First-principles data

W4O4(PO4)5 (Cc); r²SCAN+U; effective density of states in the valence band at 300 K 1.1e+21 per cm³; valence-band separation Ev1 − Ev2 within the VBM spin channel 0.00 eV; depth of the opposite-spin valence-band top below the VBM 1.92 eV